Simulation summary

Task: estimate the r2SCAN meta-GGA result for Sr$_4$Ba$_3$O$_7$ (Immm).
Answer: compression modulus 82 GPa

Task: estimate the optB86b-vdW result for Re2GaGe2 (I4/mmm).
Answer: density ρ 13.39 g/cm³ and N(E$_F$) 0.484 per eV per atom

Task: estimate the r2SCAN meta-GGA result for WMg$_3$O$_6$ (R-3).
Answer: heat of formation -2.77 eV per atom

Task: estimate the r2SCAN meta-GGA result for AuLa$_2$KO$_4$ (P-3m1).
Answer: density ρ 6.33 g/cm³, energy relative to competing phases 55 meV atom⁻¹ and cohesive energy E$_c$ 5.53 eV per atom

Task: estimate the r2SCAN+rVV10 result for Sr2Hf3Zn7 (P3m1).
Answer: V/N 22.1 Å³/atom

Task: estimate the r2SCAN meta-GGA result for Zr$_2$ThLi$_6$N$_6$ (P-31m).
Answer: compression modulus 135 GPa

Task: estimate the r2SCAN meta-GGA result for AgAlSiTe4 (I-4).
Answer: r2SCAN electronic dielectric constant 8.69

Task: estimate the HSE06 hybrid DFT result for ilmenite magnesium metastannate (spin-paired calculation).
Answer: heat of formation -2.13 eV per atom

Q: What does r2SCAN meta-GGA give for Pd$_3$NiSi$_4$ (31-2) (C2/m) (spin-paired calculation) (remark: perhaps lowered by a distortion)?
A: The surface formation energy is 1.24 J/m².

Task: estimate the r2SCAN meta-GGA result for trinickel silicide (110) (I-4) (remark: on (110), O next to Si, H to Ni).
Answer: DFT-r2SCAN reaction barrier for H$_2$O dissociation starting from the free molecule and clean surface 0.40 eV, E$_a$(H$_2$O* dissociation, r2SCAN) 1.00 eV, transition-state (TS) energy for H$_2$O splitting at the r2SCAN level 0.4 eV and final-state energy for H$_2$O dissociation onto adjacent sites (r2SCAN) -0.73 eV

Task: estimate the r2SCAN meta-GGA result for Y$_3$Ge$_5$ (Fdd2).
Answer: shear elastic modulus 47 GPa and elastic modulus 116 GPa

Task: estimate the HSE06 hybrid DFT result for V$_4$FeBi$_3$La$_5$Li$_3$O$_{24}$ (P1) (remark: the magnetic order is undecided).
Answer: maximum local magnetic moment 3.93 Bohr magnetons, magnetization 0.00 T and magnetic energy difference ΔE = E$_{other}$ − E$_{FM}$ (lowest-energy other order) -49 meV per magnetic atom

Task: estimate the the study of a defect (r2SCAN+rVV10, against HSE06's band edges, with one trapped carrier's self-interaction removed) result for a substitutional Sb impurity at the Se site in BaSrSn2Se4 (P2).
Answer: formation energy of the defect with the Fermi level at mid-gap, under growth conditions that favour it 0.52 eV

Q: What does r2SCAN meta-GGA give for Ti$_2$NiTe$_4$ (P2$_1$/m)?
A: The V/N is 24.4 Å³/atom.

Task: estimate the r2SCAN+rVV10 result for NaBa7MnMo7O32 (P-4).
Answer: heat of formation -2.62 eV per atom

Q: What does HSE06 hybrid DFT give for Sn$_2$Sr$_3$Se$_5$ (C2/m)?
A: The calculated E$_g$^dir is 1.71 eV and the calculated band gap with SOC is 1.50 eV.